Simulation summary

| Compound | Method | Remark | Segregation energy relative to the same defect in bulk IrAl (negative = favourable) [eV] |
|---|---|---|---|
| in-plane migration of the substitutional Cu plus Al-site vacancy pair along the Σ3 (111)[1-10] symmetric tilt boundary of IrAl with the CsCl structure | PBEsol | not checked against measurements | 2.54 |